Computed values

At the HSE03 level, a (101)-oriented surface of Cu4NiIr (space group P4/mmm) (10.1 Å slab) (remark: doubtful: it includes the strain energy of another functional's geometry) shows a γ_surf of 1.8 J/m^2.
According to DFT (r2SCAN), a (10-10)-oriented surface of wurtzite CdTe (7.9 Å slab) has a γ_surf of 0.2 J/m^2.
At the DFT (r2SCAN) level, a (0001)-oriented surface of Pt3Cr (space group P63/mmc) (11.2 Å slab) shows a mean distance to the closest neighbouring atom of 2.729 Å, a slab thickness between the outermost nuclei of 9.124 Å and a shortest interatomic distance of 2.705 Å.
At the r2SCAN+rVV10 level, a (100)-oriented surface of tetragonal TaAgO3 (8.3 Å slab) (remark: doubtful: it includes the strain energy of another functional's geometry) shows a γ_surf of 1.4 J/m^2.